Simulation summary

GGA-PBEsol run on orthorhombic Hf3TiO8 (#71), uniaxial strain ε = -1.5% along [100] finished: computed min. direct gap = 2.638 eV
GGA-PBE run on tetragonal V8CN (#123), at a pressure of 9 GPa finished: atomic volume = 11.9 Å3/atom
GW (G0W0@PBE) run on 3R-MoSSe (#160), (0001) plane strained biaxially by -2% finished: computed min. direct gap = 2.258 eV
PET-OMat-S (machine-learned potential) run on Cu2O3 (Pn-3m) finished: atomic volume = 10.3 Å3/atom